Co2Ru4Ge2Si in Amm2, #38; HISS; average DOS within approximately ±0.4 eV of the Fermi level 0.338 states/eV per atom; degree of spin polarisation around E_F -19.57 %; maximum spin magnetic moment on a single atom 2.169 μ_B
Sn6GeSi5 in Pm, #6, point defect Al_Sn (site 3 of 6), substituted fraction x = 1/12; DFT (PBEsol); average DOS within approximately ±0.4 eV of the Fermi level 0.149 states/eV per atom
TiTaC in P3m1, #156; DFT (LDA); average DOS within approximately ±0.4 eV of the Fermi level 0.771 states/eV per atom
Sc5Ti3N8 in R-3m, #166, point defect In_Sc (site 1 of 3), 10% In doping; r2SCAN+SOC; average DOS within approximately ±0.4 eV of the Fermi level 0.261 states/eV per atom
Pd2In3 in P-3m1, #164, point defect Nb_Pd, 16.7% Nb doping; MN12-SX; average DOS within approximately ±0.4 eV of the Fermi level 0.355 states/eV per atom
Ag5AuGe2 in Amm2; r2SCAN-L; average DOS within approximately ±0.4 eV of the Fermi level 0.291 states/eV per atom
TiPt2Al in P4/mmm, neutral Al vacancy, 32-atom cell; DFT (r2SCAN); average DOS within approximately ±0.4 eV of the Fermi level 0.621 states/eV per atom
Zr3S4Te2 in P3m1, #156, neutral point defect V_Zr (site 3 of 3), 36-atom host supercell; rev-vdW-DF2 (remark: doubtful: the cell, or its vacuum, may be too small for this result); average DOS within approximately ±0.4 eV of the Fermi level 0.286 states/eV per atom
Zr2Ni3CuGa2 in P3m1, #156; DFT (r2SCAN); average DOS within approximately ±0.4 eV of the Fermi level 0.523 states/eV per atom
D019 Ti3Sn, point defect Au_Sn, substituted fraction x = 1/6; DFT (r2SCAN); average DOS within approximately ±0.4 eV of the Fermi level 1.088 states/eV per atom
HfPd3Te7Se in P3m1, #156, point defect Pb_Pd (site 3 of 3), substituted fraction x = 1/9; r2SCAN+rVV10; average DOS within approximately ±0.4 eV of the Fermi level 0.377 states/eV per atom
La2Cu4Ga3Sn in C222, #21, point defect Au_Ga (5-fold site), substituted fraction x = 1/9; DFT (r2SCAN); average DOS within approximately ±0.4 eV of the Fermi level 0.476 states/eV per atom
MgRhSb in F-43m, In substituting for Mg, 1 in 8; optB88-vdW; average DOS within approximately ±0.4 eV of the Fermi level 0.620 states/eV per atom
SrMg2In6 in Immm, #71, neutral point defect V_In (5-fold site), 36-atom host supercell; r2SCAN-L (remark: doubtful: a label or description may not fit the structure that was computed); average DOS within approximately ±0.4 eV of the Fermi level 0.395 states/eV per atom
BaLa2Co in R3m, #160; hybrid DFT (HSE06); average DOS within approximately ±0.4 eV of the Fermi level 0.834 states/eV per atom
MnNi2Al4 in R-3m, #166, neutral point defect V_Mn, 28-atom host supercell; DFT (r2SCAN); average DOS within approximately ±0.4 eV of the Fermi level 0.320 states/eV per atom; degree of spin polarisation around E_F 2.36 %; total magnetic moment per cell 9.054 μ_B; maximum spin magnetic moment on a single atom 3.241 μ_B
MgNbPd6 in P4/mmm, #123, neutral point defect V_Mg, 32-atom host supercell; r2SCAN+SOC; average DOS within approximately ±0.4 eV of the Fermi level 0.636 states/eV per atom
TiCo2P2 in P-3m1, #164, point defect Fe_Co, 8.33% Fe doping; DFT (LDA); average DOS within approximately ±0.4 eV of the Fermi level 0.765 states/eV per atom
MnP-type palladium monosilicide; hybrid DFT (HSE06); average DOS within approximately ±0.4 eV of the Fermi level 0.226 states/eV per atom
Y2BiO2 in I4/mmm, #139, point defect Hf_Bi, substituted fraction x = 1/5; r2SCAN+SOC; average DOS within approximately ±0.4 eV of the Fermi level 0.238 states/eV per atom
Sr3La3ScSe8 in R-3m, #166, neutral point defect V_La, 30-atom host supercell; AM05; average DOS within approximately ±0.4 eV of the Fermi level 0.201 states/eV per atom
ScPtSn in P-62m, #189; DFT (r2SCAN); average DOS within approximately ±0.4 eV of the Fermi level 0.311 states/eV per atom
NbRhNi4 in F-43m, #216; DFT (LDA); average DOS within approximately ±0.4 eV of the Fermi level 1.224 states/eV per atom
BaPdZnAl in R3m; MS1; average DOS within approximately ±0.4 eV of the Fermi level 0.667 states/eV per atom
Ni7Au2 in P-31m, #162; mBEEF (remark: doubtful: the cells may be in different spin or electronic states, so their differences needn't come from the stated change); average DOS within approximately ±0.4 eV of the Fermi level 0.959 states/eV per atom; degree of spin polarisation around E_F -65.52 %; maximum spin magnetic moment on a single atom 0.813 μ_B
Hf4Zr2C3N3 in Pmm2, #25, neutral point defect V_Zr (site 2 of 2), 24-atom host supercell; DFT (r2SCAN); average DOS within approximately ±0.4 eV of the Fermi level 0.124 states/eV per atom
hexagonal zirconium monoxide in P-62m, #189, point defect Sb_Zr (6-fold site), 16.7% Sb doping; DFT (LDA); average DOS within approximately ±0.4 eV of the Fermi level 0.286 states/eV per atom
Mg3IrAu2 in P4/mmm, #123, point defect Zn_Mg (next to 4 Au, 4 Ir and 6 Mg), substituted fraction x = 1/12; r2SCAN+SOC; average DOS within approximately ±0.4 eV of the Fermi level 0.299 states/eV per atom
Pd2Al in Pnma, #62, point defect Cd_Al, substituted fraction x = 1/8; DFT (r2SCAN); average DOS within approximately ±0.4 eV of the Fermi level 0.346 states/eV per atom
BaHg2AlGe in C2, #5; DFT (PBEsol); average DOS within approximately ±0.4 eV of the Fermi level 0.323 states/eV per atom
Hf2ZrTi3Sn3 in Amm2, #38; DFT (PBEsol); average DOS within approximately ±0.4 eV of the Fermi level 0.715 states/eV per atom; mixing enthalpy with respect to P-62m ZrTiSn and P-62m HfTiSn 0.154 meV per atom
Zr2Ti2VC5 in R-3m, #166; vdW-DF3-opt1; average DOS within approximately ±0.4 eV of the Fermi level 0.273 states/eV per atom